We ran HSE06 on Be on Hf's site in HfZrO4 (Cmmm) (remark: this charge state isn't settled) and found that its nearest-neighbour distance dNN of Be (neighbour: O), charge +2 is 1.58 Å, its beryllium displacement from the lattice site in the +2 charge state is 0.84 Å, its nearest-neighbour distance dNN of Be (neighbour: O), charge +1 is 1.57 Å, its beryllium displacement from the lattice site in the +1 charge state is 1.19 Å, its nearest-neighbour distance dNN of Be (neighbour: O), charge -2 is 1.59 Å and its beryllium displacement from the lattice site in the -2 charge state is 1.07 Å.

We ran r2SCAN on Be incorporated on the La sublattice (Be_{La}) in hexagonal La2O3 and found that its nearest-neighbour distance dNN of Be (neighbour: O), charge +2 is 1.64 Å, its beryllium displacement from the lattice site in the +2 charge state is 0.90 Å, its nearest-neighbour distance dNN of Be (neighbour: O), charge +1 is 1.60 Å, its beryllium displacement from the lattice site in the +1 charge state is 1.05 Å, its nearest-neighbour distance dNN of Be (neighbour: O), charge -1 is 1.59 Å and its beryllium displacement from the lattice site in the -1 charge state is 1.16 Å.